At the PBEsol level, CaLaPTe(11-20) surface [#160] (15.1 Å thick) shows a valence band maximum below the vacuum level of 3.89 eV.
According to PBEsol+U, a neutral Sr vacancy in BaSr2CrF8 [P-1] (36-atom cell) has a total magnetization of the cell of 10 Bohr magnetons and a largest local spin magnetic moment μ<sub>spin</sub> of 3.811 Bohr magnetons.
According to PBEsol, a neutral rhodium monovacancy (V<sub>Rh</sub>) in MgRh<sub>4</sub>Ge<sub>6</sub> [#121] (33-atom cell, μ<sub>i</sub> = μ<sub>i</sub>(pure element)) has a defect formation enthalpy ΔH<sub>f</sub> of 2.54 eV.
According to LDA, a neutral interstitial carbon atom (C<sub>i</sub>) in Hf<sub>2</sub>Pd<sub>3</sub>Ag [#99] (24-atom cell, μ<sub>i</sub> = μ<sub>i</sub>(pure element)) (remark: doubtful: it includes the strain energy of another functional's geometry) has a defect formation enthalpy ΔH<sub>f</sub> of 0.90 eV.
According to r²SCAN, a germanium atom occupying a phosphorus lattice site (Ge<sub>P</sub>) in BaThP<sub>2</sub>O<sub>8</sub> [#15] (1 out of 8) has a total magnetization of the cell of 1 Bohr magnetons and a largest local spin magnetic moment μ<sub>spin</sub> of 0.595 Bohr magnetons.
According to r²SCAN+D3(BJ), Ga<sub>5</sub>N<sub>2</sub>P<sub>3</sub>(100) surface [#44] (3.6 Å thick) has a valence band maximum below the vacuum level of 5.99 eV.
According to r²SCAN, Ti<sub>4</sub>Nb<sub>3</sub>N<sub>7</sub> [#12] has a length of lattice vector a of 10.10 Å, a cell parameter along the b axis of 3.026 Å and a lattice constant c of 9.229 Å.
At the MS1 level, YRhAl5 [P4/mmm] shows an average DOS within approximately ±0.4 eV of the Fermi level of 0.273 states/eV per atom.
At the HSE12s level, PdCo<sub>3</sub>SiGe<sub>3</sub>(010) surface [#8] (5.4 Å thick) (remark: doubtful: it includes the strain energy of another functional's geometry) shows a surface energy of 1.53 J/m^2.
At the PET-OMAD-S (machine-learned potential) level, V<sub>4</sub>InC<sub>2</sub>Sb [#187] shows a lowest zone-center optical phonon frequency (negative if imaginary) of 74.01 cm^-1.
According to PBEsol, a (001)-oriented film of TiNiAl<sub>2</sub> (≈12-Å-thick layer with the outermost Al substituted by Ge, indices in the ordered crystal's lattice basis) has a work function of 4.75 eV.
At the r²SCAN level, Ba<sub>2</sub>Lu<sub>2</sub>O<sub>5</sub> [#46] shows a theoretical widest DOS gap near the Fermi level E<sub>F</sub> of 2.613 eV and a theoretical energy separation between the highest filled and lowest empty states of 2.613 eV.
According to HSE06, an antimony atom occupying a silicon lattice site (Sb<sub>Si</sub>) in CaZrSi<sub>2</sub>O<sub>7</sub> [#5] (1 out of 6) has a theoretical widest DOS gap near the Fermi level E<sub>F</sub> of 2.310 eV, a theoretical energy separation between the highest filled and lowest empty states of 1.875 eV, a total magnetization of the cell of 1 Bohr magnetons and a largest local spin magnetic moment μ<sub>spin</sub> of 0.231 Bohr magnetons.
At the r²SCAN level, Sn<sub>5</sub>BiSe<sub>6</sub>(010) surface [#12] (12.4 Å thick) shows a surface energy of 0.21 J/m^2.
According to PBEsol, Pd<sub>4</sub>Cd<sub>3</sub>Ag<sub>2</sub> [#71] has a mean atomic volume of 16.4 Å3/atom.
At the PBEsol level, CsMgTlTe<sub>2</sub> [#12] shows a modulus of rigidity (Hill average) of 7.01 GPa, a Hill Young's modulus E<sub>H</sub> of 18.04 GPa, a Hill-averaged Poisson ratio of 0.286, a longitudinal sound velocity v<sub>l</sub> (polycrystalline) of 2.111 km/s and an isotropic aggregate V<sub>S</sub> of 1.156 km/s.
According to HISS, a zirconium atom occupying an yttrium lattice site (Zr<sub>Y</sub>) in YAl<sub>6</sub> [#125] (1 out of 4) has an average DOS within approximately ±0.4 eV of the Fermi level of 0.233 states/eV per atom.
According to optB88-vdW, Sc<sub>2</sub>Pd<sub>2</sub>Ga(001) surface [#71] (11.5 Å thick) has a work function of 2.92 eV.
According to PBEsol, InTe [I4/mcm] has a heat of formation of -0.25 eV/atom. When it is measured, the formation enthalpy is -17.2 kcal/mol, or -0.373 eV/atom (298 K).
At the PBEsol+DMFT level, Sn substituting for Ti (site 1 of 2) in Ti4ZnInO2 [P-6m2] (1 in 16) shows a maximum long-time d-shell magnetic moment in the paramagnetic phase of 0.328 Bohr magnetons and a maximum instantaneous local moment of a d shell of 1.648 Bohr magnetons.
According to WC, TaPd(101) surface [#123] (11.5 Å thick) has an average DOS within approximately ±0.2 eV of the Fermi level of 0.992 states/eV per atom.
According to N12-SX, Ba<sub>2</sub>SbSnP [#11] has a theoretical energy band gap of 0.40 eV.
According to SevenNet-l3i5 (machine-learned potential), Sr<sub>2</sub>PdNiAs<sub>4</sub> [#38] has a lowest zone-center optical phonon frequency (negative if imaginary) of 59.50 cm^-1.
According to PBEsol, a neutral B interstitial in ZrCu3 [C2/m] (36-atom cell, Cu-rich) has a defect formation enthalpy ΔH<sub>f</sub> of 0.65 eV.
According to HSE06, AgZnCdTlS<sub>4</sub> [#82] has a conduction-band effective mass of 0.15 m0.
At the HSE06 level, Fe<sub>2</sub>ZnAl [#119] shows a magnetic moment of 1.35 μ_B/atom.
According to r²SCAN-L, Ga<sub>2</sub>Sn<sub>2</sub>Bi [#127] (remark: doubtful: it includes the strain energy of another functional's geometry) has a heat of formation of 0.17 eV/atom.
At the r²SCAN level, TiNiSi-type MnNiGe(010) surface (5.4 Å thick) shows a work function of 4.64 eV.
According to r²SCAN, the (100) surface of RhCu2In [I-4m2] (3.9 Å film) has an average DOS within approximately ±0.2 eV of the Fermi level of 0.521 states/eV per atom.
At the SevenNet-l3i5 (machine-learned potential) level, an oxygen atom occupying a nitrogen lattice site (O<sub>N</sub>) in Ti<sub>3</sub>ZnN [#194] (1 out of 6) shows an energy of substitution of -1.61 eV.
According to HSE06, a strontium atom occupying a lanthanum lattice site (Sr<sub>La</sub>) (6-fold site) in La<sub>3</sub>NbO<sub>7</sub> [#20] (16.7% Sr doping) has a theoretical widest DOS gap near the Fermi level E<sub>F</sub> of 3.996 eV, a theoretical energy separation between the highest filled and lowest empty states of 0.000 eV, a total magnetization of the cell of 1 Bohr magnetons and a largest local spin magnetic moment μ<sub>spin</sub> of 0.294 Bohr magnetons. In experiments on undoped La3NbO7 (phase not stated), the band gap is 3.9 eV (powder).
At the r²SCAN+rVV10 level, a neutral N-on-S antisite in NiC2N2S2 [C2/m] (42-atom cell) shows an average outward breathing displacement of the defect's nearest neighbours of -0.092 Å and a largest displacement of a host atom of 0.362 Å.